First-principles data

- triclinic Cu$_4$Pt$_7$ in P$\bar{1}$, triclinic, neutral V$_{Pt}$ center (site 2 of 4), 33-atom cell: DFT (r2SCAN) mean radial shift ⟨Δr⟩ of the defect's first neighbours (negative if inward) -0.049 Å, greatest distance moved by any host atom 0.078 Å
- rhombohedral AlGaS$_3$ in R32, rhombohedral, neutral V$_{Al}$ center, 70-atom cell: DFT (r2SCAN) mean radial shift ⟨Δr⟩ of the defect's first neighbours (negative if inward) 0.047 Å, greatest distance moved by any host atom 0.115 Å